Compound	Case	Theory	Remark	Segregation energy from an interstitial site in bulk Mo (negative if bound) [eV]
O at the Σ5 (210)[001] symmetric tilt grain boundary in bcc Mo	most stable interstitial site, one solute atom per 0.89 nm²	r2SCAN meta-GGA	this method missed its lab check	-2.64